We ran r2SCAN shifted to the HSE06 gap on Ba₃IrO₆ (P4/mnc) and found that its real part of the refractive index at 589 nm with the electric field perpendicular to c is 2.61 and its RI at 589 nm (along c) is 2.50.

We ran r2SCAN+rVV10 shifted to the HSE06 gap on Br₂I₄Tl₂Zr (C2/m) and found that its refractive index at 589 nm in a direction 20° from the a axis is 2.46, its n_b(589 nm) is 2.56 and its index of refraction at 589 nm for light polarized 18° from the c-axis is 2.61.

When Mg₁₄MnO₁₆V (P4/mmm) is calculated with r2SCAN+U shifted to the HSE06 gap, the real part of the refractive index at 589 nm with the electric field perpendicular to c is 1.77 and the RI at 589 nm (along c) is 1.79.

When Br₈Mg₂NaRb₃ (P3̄m1) is calculated with r2SCAN+rVV10 shifted to the HSE06 gap, the real part of the refractive index at 589 nm with the electric field perpendicular to c is 1.67 and the RI at 589 nm (along c) is 1.69.

When N₈Na₄NbPa₃ (R3̄m) is calculated with r2SCAN shifted to the HSE06 gap, the real part of the refractive index at 589 nm with the electric field perpendicular to c is 3.00 and the RI at 589 nm (along c) is 2.32.

We ran r2SCAN shifted to the HSE06 gap on Rb₂C₃O₃N₃H (Cmcm) and found that its index of refraction along a at a wavelength of 589 nm is 1.76, its n_b(589 nm) is 1.81 and its RI at 589 nm (along c) is 1.49.

We ran r2SCAN shifted to the HSE06 gap on BaYCuS3 (Cmcm) and found that its index of refraction along a at a wavelength of 589 nm is 2.57, its n_b(589 nm) is 2.48 and its RI at 589 nm (along c) is 2.56.

When RbSbZn (P6̄m2) is calculated with r2SCAN+rVV10 shifted to the HSE06 gap, the real part of the refractive index at 589 nm with the electric field perpendicular to c is 3.65 and the RI at 589 nm (along c) is 2.40.

We ran r2SCAN+rVV10 shifted to the HSE06 gap on K2AgI3 (Pnma) and found that its index of refraction along a at a wavelength of 589 nm is 1.96, its n_b(589 nm) is 1.97 and its RI at 589 nm (along c) is 1.95.

When VMo2Se2S4 (P3m1) is calculated with r2SCAN+rVV10 shifted to the HSE06 gap, the real part of the refractive index at 589 nm with the electric field perpendicular to c is 4.67 and the RI at 589 nm (along c) is 3.23.

We ran r2SCAN shifted to the HSE06 gap on Na₄PbS₆Si₂ (C2) and found that its refractive index at 589 nm normal to the ab plane is 2.30, its n_b(589 nm) is 2.40 and its index of refraction along a at a wavelength of 589 nm is 2.41.

When Mn3Fe(PO4)4 (Cm) is calculated with r2SCAN+U shifted to the HSE06 gap, the RI at 589 nm (along c) is 1.87, the n_b(589 nm) is 1.97 and the index of refraction along a at a wavelength of 589 nm is 1.99.